DFT results

Nb₇O₁₂F₉ (R3̄, no. 148) / DFT-r2SCAN / formation energy from the elements -3.13 eV atom⁻¹
InNb3S6 (P6322) / DFT-r2SCAN / formation energy from the elements -1.19 eV atom⁻¹
LiBeSc₂Ti₄N₇ (R3m, no. 160) / DFT-r2SCAN / formation energy from the elements -1.75 eV atom⁻¹
lanthanum tantalate (P2/c, no. 13) / DFT-r2SCAN / formation energy from the elements -3.52 eV atom⁻¹
lithium magnesium platinum sulfide Li₄MgPtS₄ (C2/m, no. 12) / HSEsol / formation energy from the elements -1.22 eV atom⁻¹
cubic perovskite barium metasilicate / r2SCAN0 / formation energy from the elements -2.76 eV atom⁻¹ [observed: BaSiO3 (P212121): formation enthalpy -1623.6 kJ/mol (298 K)]
Mo2Pt (Cmcm) / DFT-r2SCAN / formation energy from the elements -0.09 eV atom⁻¹
TiPdPb intermetallic (I4̄c2, no. 120) / DFT-r2SCAN / formation energy from the elements -0.28 eV atom⁻¹